{"compound": "scheelite LuNbO4", "space_group": "I41/a", "system": "(001) surface, 5.4 Å film", "method": "MS1", "remark": "doubtful: it includes the strain energy of another functional's geometry", "surface energy γ [J m⁻²]": 0.84}
{"compound": "Pd5CuGa6", "space_group": "Cmmm", "system": "(010) surface plane, slab thickness = 13.0 Å", "method": "HISS", "remark": "doubtful: it includes the strain energy of another functional's geometry", "surface energy γ [J m⁻²]": 0.95}
{"compound": "Pd2Si", "space_group": "P4/nmm", "system": "(100) surface, 9.3 Å film", "method": "SevenNet-l3i5 (machine-learned potential)", "surface energy γ [J m⁻²]": 1.04}
{"compound": "ZrCr6Ge6", "space_group": "P6/mmm", "system": "(10-11) surface, 3.8 Å film", "method": "hybrid DFT (HSE06)", "remark": "doubtful: it includes the strain energy of another functional's geometry", "surface energy γ [J m⁻²]": 1.68}
{"compound": "V2WSi6", "space_group": "C222", "system": "(001) surface, 6.4 Å film", "method": "r2SCAN+rVV10", "remark": "doubtful: it includes the strain energy of another functional's geometry", "surface energy γ [J m⁻²]": 2.48}
{"compound": "EuCuGa3", "space_group": "I4mm", "system": "(100) surface plane, slab thickness = 6.3 Å", "method": "hybrid DFT (HSE06)", "remark": "not the ground state; doubtful: it includes the strain energy of another functional's geometry", "surface energy γ [J m⁻²]": 0.98}
{"compound": "CoPtNi2Al4", "space_group": "P4mm", "system": "(110) surface plane, slab thickness = 8.1 Å", "method": "DFT (r2SCAN)", "surface energy γ [J m⁻²]": 1.68}
{"compound": "Ru2NiCu5", "space_group": "P3m1", "system": "(11-20) surface, 6.4 Å film", "method": "hybrid DFT (HSE06)", "remark": "doubtful: it includes the strain energy of another functional's geometry", "surface energy γ [J m⁻²]": 1.92}
{"compound": "LaRh2SbAs", "space_group": "P4/nmm", "system": "(100) surface plane, slab thickness = 6.6 Å", "method": "PET-OMat-S (machine-learned potential)", "surface energy γ [J m⁻²]": 0.98}
{"compound": "V4WIr5", "space_group": "P4/mmm", "system": "(110) surface plane, slab thickness = 3.9 Å", "method": "DFT (r2SCAN)", "surface energy γ [J m⁻²]": 3.18}
{"compound": "LaZnGa3", "space_group": "P2_1/m", "system": "(001) surface plane, slab thickness = 5.7 Å", "method": "PET-OMat-S (machine-learned potential)", "surface energy γ [J m⁻²]": 0.51}
{"compound": "La8AgSn2", "space_group": "C2/m", "system": "(100) surface, 9.4 Å film", "method": "DFT (r2SCAN)", "surface energy γ [J m⁻²]": 0.89}
{"compound": "SnGe4SSe4", "space_group": "R3m", "system": "(11-20) surface plane, slab thickness = 7.9 Å", "method": "DFT (r2SCAN)", "surface energy γ [J m⁻²]": 0.26}
{"compound": "ordered K1.5Na1.5Bi", "space_group": "P3m1", "system": "(11-20) surface plane, slab thickness = 14.1 Å", "method": "HSEsol", "remark": "doubtful: it includes the strain energy of another functional's geometry", "surface energy γ [J m⁻²]": 0.31}
{"compound": "Ti2Mo3Si3", "space_group": "Ibam", "system": "(100) surface, 9.6 Å film", "method": "DFT-PBEsol", "surface energy γ [J m⁻²]": 2.91}
{"compound": "Li2CdSiS4", "space_group": "I-4", "system": "(100) surface plane, slab thickness = 14.0 Å", "method": "DFT-PBEsol", "surface energy γ [J m⁻²]": 0.55}
{"compound": "Mg8Bi", "space_group": "I4/mmm", "system": "(100) surface, 19.4 Å film", "method": "DFT (LDA)", "remark": "doubtful: it includes the strain energy of another functional's geometry", "surface energy γ [J m⁻²]": 0.76}
{"compound": "Mo2Ru3Ni", "space_group": "P-6m2", "system": "(11-20) surface, 8.2 Å film", "method": "optPBE-vdW", "remark": "doubtful: it includes the strain energy of another functional's geometry", "surface energy γ [J m⁻²]": 2.59}
{"compound": "ordered Ta0.8Nb0.2", "space_group": "I4/m", "system": "(001) surface plane, slab thickness = 9.8 Å", "method": "PET-OMat-S (machine-learned potential)", "surface energy γ [J m⁻²]": 2.43}
{"compound": "LaAuS2", "space_group": "Pmma", "system": "(001) surface plane, slab thickness = 11.5 Å", "method": "hybrid DFT (HSE06)", "surface energy γ [J m⁻²]": 0.26}
{"compound": "CaNi4Sn2", "space_group": "I4/mcm", "system": "(101) surface plane, slab thickness = 8.1 Å", "method": "DFT-PBEsol", "surface energy γ [J m⁻²]": 1.45}
{"compound": "VMoMnFeAl", "space_group": "R3m", "system": "(11-20) surface plane, slab thickness = 4.1 Å", "method": "DFT-PBEsol", "surface energy γ [J m⁻²]": 2.76}
{"compound": "InGaAl3Sb5", "space_group": "Imm2", "system": "(010) surface plane, slab thickness = 8.8 Å", "method": "PBEsol+D3(BJ)", "remark": "doubtful: it includes the strain energy of another functional's geometry", "surface energy γ [J m⁻²]": 0.80}
{"compound": "Mg6La2Ge3", "space_group": "P-62m", "system": "(10-10) surface plane, slab thickness = 21.3 Å", "method": "DFT (r2SCAN)", "surface energy γ [J m⁻²]": 1.02}
{"compound": "Fe5PtPdNi3", "space_group": "P4mm", "system": "(110) surface plane, slab thickness = 5.5 Å", "method": "hybrid DFT (HSE06)", "remark": "doubtful: it includes the strain energy of another functional's geometry", "surface energy γ [J m⁻²]": 1.90}
{"compound": "Y2Pt6Si", "space_group": "R-3m", "system": "(0001) surface plane, slab thickness = 5.8 Å", "method": "mBEEF", "remark": "doubtful: it includes the strain energy of another functional's geometry", "surface energy γ [J m⁻²]": 0.94}
{"compound": "PtBiSe", "space_group": "P213", "system": "(001) surface, 9.7 Å film", "method": "r2SCAN+SOC", "remark": "doubtful: it includes the strain energy of another functional's geometry", "surface energy γ [J m⁻²]": 0.44}
{"compound": "NbMnAs", "space_group": "P-62m", "system": "(10-10) surface plane, slab thickness = 11.1 Å", "method": "hybrid DFT (HSE06)", "remark": "not the ground state; doubtful: it includes the strain energy of another functional's geometry", "surface energy γ [J m⁻²]": 1.37}
{"compound": "Hf2CuGa2", "space_group": "P4/mbm", "system": "(100) surface, 6.3 Å film", "method": "DFT-PBEsol", "surface energy γ [J m⁻²]": 2.15}
{"compound": "KICl2", "space_group": "C2/c", "system": "(001) surface plane, slab thickness = 8.7 Å", "method": "SevenNet-l3i5 (machine-learned potential)", "surface energy γ [J m⁻²]": 0.05}
{"compound": "PtSn2", "space_group": "P2_1/c", "system": "(001) surface plane, slab thickness = 12.0 Å", "method": "PET-OMAD-S (machine-learned potential)", "surface energy γ [J m⁻²]": 0.75}
{"compound": "Pd6Ag2B", "space_group": "Fm-3m", "system": "(111) surface, 18.5 Å film", "method": "DFT-PBEsol", "surface energy γ [J m⁻²]": 1.42}